DFT results

vdW-DF-cx predicts that GeSb₂S₄ [R3m] has a computed band gap Eg of 0.18 eV. r²SCAN gives the silver zinc gallium sulfide AgZn₃GaS₅ [P1] a bulk modulus B of 74 GPa. r²SCAN gives the scandium oxide Sc₅O₂ [R3̄m] a computed band gap Eg of 0.00 eV. r2SCAN+U+rVV10 predicts that the potassium nickel oxide K₃Ni₂O₄ [Cmcm] has a bulk modulus B of 52 GPa. r²SCAN gives ZrPtGa [Pnma] a mass per unit volume of 11.20 g/cc, an energy relative to competing phases of 42 meV atom⁻¹, a cohesive energy Ec of 5.78 eV per atom and a D(EF) of 0.52 per eV per atom. RPBE gives the (001) surface of Pt6As [P4/mmm] (slab: large) an E_ads(H) from RPBE of -0.42 eV, an E_ads(O) from RPBE of 1.72 eV and a difference in energy of adsorption (H minus O) at the GGA-RPBE level of -2.13 eV. r²SCAN predicts that an isolated Ru solute atom in scandium titanium nitride ScTi₃N₄ [Cmmm] has an E_sol(Ru) of 1.63 eV, an enthalpy of dissolution per Ru atom at saturation of 1.63 eV and a Ru impurity relaxation volume Ω_rel of 0.1 Å³. r2SCAN+rVV10 predicts that a neutral Rh vacancy defect in intermetallic Cr₂Rh₃ [Cmcm] has a M_tot(with vacancy) − M_tot(pristine) of 0.01 Bohr magnetons. r²SCAN predicts that the (100) surface of intermetallic LiTmCu₄ [F4̄3m] (remark: on (100), O next to Li and Tm, H to Cu and Tm) has an activation barrier Ea for H₂O(ads) dissociation calculated with the r2SCAN functional of 0.16 eV, a r²SCAN co-adsorption energy of adjacent H₂O fragments of -2.45 eV and an ETS for H₂O dissociation in r2SCAN of -0.864 eV. r²SCAN gives the (11-1) surface of Dy2Ir2Be [C2/c] an Ead of O using r²SCAN of -2.45 eV, an Ead of C using r²SCAN of 2.00 eV and a carbon adsorption energy minus oxygen adsorption energy with the r2SCAN meta-GGA functional of 4.459 eV. r2SCAN, against HSE06's band edges predicts that an interstitial P atom in ordered Sc₀.₁₂₅Ga₀.₈₇₅N [Cm] has a donor transition level below the conduction band minimum of 1.31 eV, an EA − EV of 2.63 eV and a deepest defect level measured from the nearest band edge of 1.31 eV. r2SCAN+rVV10 predicts that GeO [P4/nmm] has a mass per unit volume of 5.40 g/cc, an energy relative to competing phases of 295 meV atom⁻¹ and a cohesive energy Ec of 4.59 eV per atom. HSE gives the magnesium hafnium sulfide Mg₆HfS₈ [Fm3̄m] a computed band gap Eg of 3.38 eV. r²SCAN gives the (110) surface of silver palladium selenide AgPd₅Se₈ [F4̄3m] an E_surf of 0.55 J m-2. r²SCAN predicts that the (101) surface of zinc indium gallium sulfide ZnInGaS₄ [I4̄] (remark: may be polar) has an E_surf of 0.56 J m-2. RPA, on RPBE's structures gives the (0001) surface of yttrium rhodium boride Y₂Rh₉B₆ [P6/mmm] a ΔE_ads of CO at the RPA level of -1.67 eV. r2SCAN+rVV10 gives the silver gallium aluminum oxide Ag₂GaAlO₄ [P3̄m1] a heat of formation of -1.84 eV per atom. rev-vdW-DF2 gives the tin hydride SnH₄ [C2/c] a magnetic moment of 0.00 μ_B/atom. r²SCAN gives intermetallic Li₅Sr₂Pd₅ [Pmmm] a mass per unit volume of 5.70 g/cc, an energy relative to competing phases of 22 meV atom⁻¹, a cohesive energy Ec of 3.11 eV per atom and a D(EF) of 0.26 per eV per atom. QSGW gives HgAg₂GeTe₂Se₂ [C2] an Eg^dir (QSGW) of 0.80 eV. r²SCAN predicts that wurtz-stannite ZnCu₂SiS₄ (remark: no self-trapped carrier was found) has an EST (hole) of 0.00 eV. r²SCAN gives Pr₂SiP [Cmcm] (remark: 4f moments left out) a magnetic moment of 0.00 μ_B/atom. r2SCAN+U gives spinel Fe₂GeO₄ an OH adsorption free energy of 0.37 eV, an OER overpotential of 0.59 V and a Gibbs free energy change for converting adsorbed OH to adsorbed O of 1.82 eV. the study of adsorption in HSE06+D4 (starting from r2SCAN's structures) gives the (011̄2) surface of AlScCO [R3̄m] (remark: at this coverage) an adsorption energy of hydrogen from HSE06 with the D4 dispersion correction of -0.26 eV. the study of doping limits (r2SCAN, against HSE06's band edges) gives the copper cadmium gallium sulfide CuCd₂GaS₄ [Cm] an n-type doping limit below the conduction band minimum of 0.41 eV, a p-type pinning level E_pin − E_VBM of 0.23 eV and a doping limit (lesser of n-type and p-type) of 0.23 eV. r2SCANh gives Ga₃₆PN₃₅ [P3m1] a heat of formation of -0.64 eV per atom. r²SCAN gives Zr4Co7Ge6 [Im-3m] a magnetic moment of 0.06 μ_B/atom. r²SCAN gives Sr5Bi3O [I4/mcm] a heat of formation of -1.55 eV per atom. r2SCAN+rVV10 predicts that the sodium bismuth selenide NaBi₃Se₅ [C2/m] has a mass per unit volume of 6.85 g/cc, an energy relative to competing phases of 15 meV atom⁻¹ and a cohesive energy Ec of 3.09 eV per atom. r²SCAN gives the (11-20) surface of LiLaTl [P-62m] a r2SCAN molecular adsorption energy of CH₄ of -0.17 eV. PBE0 predicts that LaZr15O32 [P1] has a mass per unit volume of 5.81 g/cc and an energy relative to competing phases of 54 meV atom⁻¹. r²SCAN predicts that an interstitial O atom in intermetallic Fe₇Pt₆ [R3̄m] has an interstitial oxygen binding energy of -0.26 eV, a relaxation volume of one O interstitial of 13.8 Å³ and a change in total magnetization of the cell upon insertion of one O atom of 1.66 Bohr magnetons.